First-principles data

Compound	Space group	System	Theory	Remark	Substitution energy E_sub [eV]
TaNbCo3Al3 intermetallic	P4mm, no. 99	Ru-for-Co substitution (next to 4 Al, 4 Co and 4 Ta), 1 in 12	PBEsol	-	-0.54
1T-TiSe2	P-3m1	Mo substituting for Ti, 1 in 9	mBEEF	doubtful: it includes the strain energy of another functional's geometry	2.65
InAl6P4As3	R3m, no. 160	Ge-for-P substitution (site 3 of 4), 1 in 12	BLYP	doubtful: it includes the strain energy of another functional's geometry	1.97
scandium silicide Sc5Si3	P6_3/mcm, no. 193	Mg-for-Sc substitution (15-fold site), 1 in 20	r2SCAN+SOC	doubtful: it includes the strain energy of another functional's geometry	1.14
enargite (Cu3AsS4)	-	Hg-for-Cu substitution (site 1 of 2), 1 in 12	r2SCAN	-	1.19
Cu2HgSiSTe3	Cm, no. 8	Ga-for-Hg substitution, 1 in 4	r2SCAN	-	0.18
Cs2TaBr2I4	C2/m, no. 12	Rb-for-Cs substitution, 1 in 8	HSE06	-	0.23
1T-TiTe2	P-3m1	Bi substituting for Te, 1 in 18	vdW-DF-cx	doubtful: it includes the strain energy of another functional's geometry	1.22
SnSb2Te4	R-3m, no. 166	Pt-for-Sn substitution, 1 in 4	MACE-MPA-0 (machine-learned potential)	doubtful: it includes the strain energy of another functional's geometry	0.62
Si8Ge3Sn5	P1, no. 1	Pb-for-Sn substitution (next to 1 Ge and 3 Si), 1 in 10	PBEsol	doubtful: it includes the strain energy of another functional's geometry	0.62
iron aluminum silicide Fe2AlSi	P4/mmm, no. 123	Cu-for-Fe substitution, 1 in 16	r2SCAN	-	-0.04
AgIn2SbTe2	Cm	Pb substituting for In, 1 in 12	PET-OMat-S (machine-learned potential)	-	0.56
MgZnMo2N4	P-3m1	P substituting for N (next to 3 Mg and 3 Mo), 1 in 16	r2SCAN+rVV10	-	3.50
ThPo2Br2	C2/m, no. 12	S-for-Br substitution, 1 in 12	PET-MAD-S 1.6 (machine-learned potential)	-	0.81
Ga4NP2As	Cm, no. 8	S-for-P substitution (site 2 of 4), 1 in 12	r2SCAN	-	0.34
diplatinum silicide (Pt2Si)	P31m, no. 157	Li-for-Si substitution (9-fold site), 1 in 9	PBEsol	-	1.31
In7GaP8	Cm	As substituting for P (site 5 of 8), 1 in 16	r2SCAN+D3(BJ)-ATM	doubtful: it includes the strain energy of another functional's geometry	0.02
delta-Pd2Al3	-	Ta-for-Al substitution (6-fold site), 1 in 27	r2SCAN	-	2.56
CaF2	Fm-3m	Ti substituting for Ca, 1 in 16	PBEsol	-	3.96
cadmium zinc telluride Cd3Zn5Te8	Pmm2, no. 25	I-for-Te substitution (site 5 of 6), 1 in 16	r2SCAN	doubtful	1.03
cesium rhodium fluoride Cs3RhF6	R-3, no. 148	Ba-for-Cs substitution (site 1 of 2), 1 in 9	r2SCAN	-	-1.53
calcium orthovanadate (Ca3V2O8)	C2/m, no. 12	Ta-for-vanadium substitution, 1 in 8	HSE06	doubtful: the cell isn't fully relaxed	-0.58
Ag2HgSnS2Te2	C2, no. 5	As-for-S substitution, 1 in 8	r2SCAN+D3(BJ)	doubtful: it includes the strain energy of another functional's geometry	1.19
hafnium zirconium iridium antimonide Hf3Zr3IrSb2	P31m, no. 157	Mo-for-Zr substitution, 1 in 9	r2SCAN	-	2.02